First-principles data

compound  space group  case  theory  surface energy γ relative to the bulk crystal and gas-phase H$_{2}$ [J/m^2]
diamond-cubic Ge  Fd$\bar{3}$m, cubic  (111) face, 13.1 Å film, hydrogen-capped  PBEsol  0.313